First-principles data

Crystal & Case & Method & Remark & E_vac − E_VBM [eV] \\
\hline
Sb2SeTe2 & ultrathin sheet & DFT (LDA) & doubtful & 5.15 \\
Sb4SeTe5 & ultrathin sheet & PBEsol+SOC & - & 4.98 \\